Simulation summary

Mg2NbPd3 in P4/mmm, tetragonal, (110) surface plane, t_film = 8.2 Å by r2SCAN+D3(BJ)-ATM => computed band gap 0.00 eV
Nb2VCN2 in Pm, P substituting for C (site 1 of 2), 1 in 4 by r²SCAN => lattice constant a 5.928 Å, lattice constant b 2.838 Å, unit-cell edge length c 7.775 Å, mean dopant–neighbour distance over the 6 closest atoms 2.324 Å, change in cell volume per atom 3.651 %